Computed values

In the lab, Bi2O3 (P-421c) shows a band gap of 2.58 eV (β, tetragonal). When tetragonal beta-Bi2O3 is calculated with r²SCAN+rVV10, the computed least direct gap is 1.96 eV. When BeB2C2 (Cc, monoclinic) is calculated with HSE06, the computed least direct gap is 2.30 eV. We ran r²SCANh on LiBe2AlO4 (R-3m, rhombohedral) and found that its computed least direct gap is 9.05 eV, its density is 3.25 g/cm³ and its energy above competing phases is 36 meV/atom. When Sr4PbO6 (R-3c, rhombohedral) is calculated with HSE06, the computed least direct gap is 3.80 eV and the density is 6.17 g/cm³. When BaCu3NbO5 (P2221, orthorhombic) is calculated with HSE06, the computed least direct gap is 2.28 eV and the density is 5.61 g/cm³. When BaYAgTe3 (Cmcm, orthorhombic) is calculated with r²SCAN+rVV10, the computed least direct gap is 1.33 eV. When Ba5Sc2Ru2O13 (Cmcm, orthorhombic) is calculated with HSE06, the computed least direct gap is 2.24 eV. We ran HSE06 on GaSn3S7 (R-3, rhombohedral) and found that its computed least direct gap is 1.15 eV.